Within GGA-PBEsol, AlZn2Ag [Pmmn, no. 59] is found to have a density of states within about 0.2 eV of the Fermi level of 0.183 states/eV per atom.
Co3La2Ge [R-3m, no. 166] was studied in r²SCAN, where its density of states within about 0.2 eV of the Fermi level equals 0.671 states/eV per atom.
Ag8Ni [I4/mmm, no. 139] was studied in HSE03, where its density of states within about 0.2 eV of the Fermi level equals 0.263 states/eV per atom.
Within r²SCAN, PtIrGeSi [Pmn2_1, no. 31] is found to have a density of states within about 0.2 eV of the Fermi level of 0.130 states/eV per atom.
Ag5Mg [P-62m, no. 189] was studied in LDA, where its density of states within about 0.2 eV of the Fermi level equals 0.272 states/eV per atom.
Sn2Mn2Ba [I4/mmm, no. 139] (+1.5% [100]/[001] shear strain) was studied in HISS, where its density of states within about 0.2 eV of the Fermi level equals 0.109 states/eV per atom, its largest spin moment on one atom equals 4.647 μB, its energy relative to the unstrained cell equals 0.752 meV/atom and its shear stress equals 0.576 GPa.
ScCaBa2Sb2 [P-4m2, no. 115] was studied in HSE, where its density of states within about 0.2 eV of the Fermi level equals 0.997 states/eV per atom, its shear modulus (Hill average) equals 12.77 GPa, its Young's modulus (Hill average) equals 32.70 GPa, its elastic constant C11 equals 60.50 GPa, its elastic constant C12 equals 23.06 GPa and its elastic constant C13 equals 12.54 GPa.
V2GaC [P63/mmc] (+1.5% biaxial strain in the (0001) plane) was studied in MS-PBEl, where its density of states within about 0.2 eV of the Fermi level equals 0.586 states/eV per atom, its energy relative to the unstrained cell equals 7.074 meV/atom and its mean in-plane stress, positive in tension equals 4.007 GPa.
MoZrHf2Si2 [Fmm2, no. 42] was studied in GGA-PBEsol, where its density of states within about 0.2 eV of the Fermi level equals 0.651 states/eV per atom, its shear modulus (Hill average) equals 106.7 GPa, its Young's modulus (Hill average) equals 263.2 GPa, its Drude plasma energy (mean over directions) equals 3.556 eV, its resistivity times mean free path, ρλ (mean over directions) equals 14.96 10⁻¹⁶ Ω m² and its Poisson's ratio (Hill average) equals 0.233.
SnNi8Ge [C2/m, no. 12] was studied in HSE (remark: doubtful), where its density of states within about 0.2 eV of the Fermi level equals 0.508 states/eV per atom.
HfCo2Si2 [I4/mmm, no. 139] (-1% (110) biaxial strain) was studied in LAK, where its density of states within about 0.2 eV of the Fermi level equals 0.387 states/eV per atom.
Within MS-PBEl, Cr4Ru [I4/m] (+2% biaxial strain in the (001) plane, other dimensions held) is found to have a density of states within about 0.2 eV of the Fermi level of 1.130 states/eV per atom, an energy relative to the unstrained cell of 18.82 meV/atom and a mean in-plane stress, positive in tension of 12.13 GPa.
YAgGe [P63mc] was studied in r²SCAN, where its density of states within about 0.2 eV of the Fermi level equals 0.116 states/eV per atom.
Within r2SCAN+SOC, Au2SbTe [P-6m2, no. 187] (in the unit cell of Cu2SbTe) is found to have a density of states within about 0.2 eV of the Fermi level of 0.339 states/eV per atom.
Within vdW-DF-cx, CoTa2 [I4/mcm, no. 140] (remark: doubtful: the average over energy may be far from the value at the Fermi level itself, and can even change the other way) is found to have a density of states within about 0.2 eV of the Fermi level of 0.851 states/eV per atom.
Within r²SCAN, NbZrN2 [Pmmn, no. 59] is found to have a density of states within about 0.2 eV of the Fermi level of 0.399 states/eV per atom.
Al5N2AsSb2 [R3m, no. 160] was studied in HSE (remark: doubtful: it relaxed to a cell whose proportions differ from the given one's by over 8%), where its density of states within about 0.2 eV of the Fermi level equals 0.154 states/eV per atom.
Ta2W2Re [I4mm] was studied in GGA-PBEsol, where its density of states within about 0.2 eV of the Fermi level equals 0.340 states/eV per atom, its shear modulus (Hill average) equals 131.5 GPa, its Young's modulus (Hill average) equals 342.5 GPa, its elastic constant C11 equals 480.4 GPa, its elastic constant C12 equals 201.0 GPa and its elastic constant C13 equals 190.6 GPa.
Within r²SCAN, GaNiRhZr [F-43m, no. 216] is found to have a density of states within about 0.2 eV of the Fermi level of 0.720 states/eV per atom and a mean Fermi velocity of 3.673 10⁵ m/s.
Within LDA (VWN), anti-CdI2-type ditantalum carbide (+1.2% [11-20]/[1-100] shear strain) is found to have a density of states within about 0.2 eV of the Fermi level of 0.250 states/eV per atom.
Zn2YGe [Amm2, no. 38] was studied in GGA-PBEsol, where its density of states within about 0.2 eV of the Fermi level equals 0.347 states/eV per atom.
gallium(III) phosphide [I4mm, no. 107] was studied in GGA-PBEsol, where its density of states within about 0.2 eV of the Fermi level equals 0.366 states/eV per atom, its mean Fermi velocity equals 8.456 10⁵ m/s, its Drude plasma energy (mean over directions) equals 6.759 eV, its Drude plasma energy (in the basal plane) equals 7.854 eV, its Drude plasma energy (along c) equals 3.699 eV and its resistivity times mean free path, ρλ (mean over directions) equals 10.71 10⁻¹⁶ Ω m².
ditantalum silicide [I4/mcm, no. 140] (+1.5% (001) biaxial strain) was studied in r2SCAN+rVV10, where its density of states within about 0.2 eV of the Fermi level equals 0.493 states/eV per atom.
Within WC, fcc calcium metal [Fm-3m, no. 225] is found to have a density of states within about 0.2 eV of the Fermi level of 1.283 states/eV per atom, a mean Fermi velocity of 3.768 10⁵ m/s, a Drude plasma energy (mean over directions) of 4.319 eV and a resistivity times mean free path, ρλ (mean over directions) of 11.85 10⁻¹⁶ Ω m².
Within LDA, GaHf2N [R3m, no. 160] (at a pressure of 5 GPa) is found to have a density of states within about 0.2 eV of the Fermi level of 0.344 states/eV per atom and a mean Fermi velocity of 5.058 10⁵ m/s.
AlOsMoLi [F-43m, no. 216] (+2.4% (001) biaxial strain) was studied in GGA-PBEsol, where its density of states within about 0.2 eV of the Fermi level equals 0.131 states/eV per atom, its energy relative to the unstrained cell equals 12.89 meV/atom and its mean in-plane stress, positive in tension equals 6.272 GPa.
Within GGA-PBEsol, Nb2TaC [P6_3/mmc, no. 194] is found to have a density of states within about 0.2 eV of the Fermi level of 0.926 states/eV per atom.
Sn2PtNi [P-3m1, no. 164] was studied in LDA, where its density of states within about 0.2 eV of the Fermi level equals 0.419 states/eV per atom and its mean Fermi velocity equals 8.407 10⁵ m/s.
2H-niobium disulphide [P6_3/mmc, no. 194] (+1.2% (0001) biaxial strain) was studied in r2SCAN+rVV10, where its density of states within about 0.2 eV of the Fermi level equals 0.948 states/eV per atom, its energy relative to the unstrained cell equals 4.459 meV/atom and its mean in-plane stress, positive in tension equals 2.860 GPa.
Within GGA-PBEsol, Fe4Y2Si3Ge [Amm2, no. 38] (+2.4% biaxial strain parallel to (001), zero out-of-plane strain) is found to have a density of states within about 0.2 eV of the Fermi level of 0.872 states/eV per atom, an energy relative to the unstrained cell of 17.26 meV/atom and a mean in-plane stress, positive in tension of 7.593 GPa.
Ti6AuTe2 [P-62m] was studied in LDA (remark: doubtful: the average over energy may be far from the value at the Fermi level itself, and can even change the other way), where its density of states within about 0.2 eV of the Fermi level equals 0.868 states/eV per atom.
LaEuPo2 [P4/mmm] (+0.75% shear strain between [001] and [100]) was studied in HSE, where its density of states within about 0.2 eV of the Fermi level equals 0.335 states/eV per atom, its spin polarisation near the Fermi level equals 2.93 %, its largest spin moment on one atom equals 6.996 μB, its energy relative to the unstrained cell equals 0.085 meV/atom and its shear stress equals 0.098 GPa.